Simulation summary

monoclinic PdPtSi2 (P2_1/m, no. 11), -1.5% uniaxial strain along [100] by LAK => electronic DOS in a window of about ±0.2 eV centered on the Fermi energy 0.218 states/eV per atom
hexagonal KMgSb (P6_3mc, no. 186) by r2SCAN+rVV10 (remark: doubtful: it includes the strain energy of another functional's geometry) => formation energy per atom -0.52 eV/atom
rhombohedral ordered Mg0.5Hg0.5S (R3m, no. 160), -2.4% uniaxial strain along [11-20], other dimensions held by PET-MAD-S 1.6 (machine-learned potential) => lowest ω_opt(Γ) (< 0 if imaginary) 43.95 1/cm
hexagonal MnS (P6_3/mmc, no. 194) by PBEsol => formation energy per atom -0.62 eV/atom; vs expt.: MnS (Fm-3m): formation enthalpy -213.38 kJ/mol (298 K)